Calculated properties

Ir(111), with a quarter layer of O in fcc hollows (2×2), surface Ir atom (bonded to 9 Ir, and to Al of the adsorbate; 1.2 Å below the adsorbate-free surface's top heavy atom) beside reacted AlMe2(OiPr) (split into C4H10AlO (on Ir and O) and CH3 (on O)), coverage 0.98 per nm² by PBEsol ΔSCF on r2SCAN+rVV10 geometries (remark: its lab check passed, but had no case like this; other products may be lower) → Ir 4f7/2 BE (vs. EF, one-point calibration to experiment) 60.12 eV, iridium 4f7/2 core-electron binding energy shift (ΔCEBE) from the same level in the substrate -0.69 eV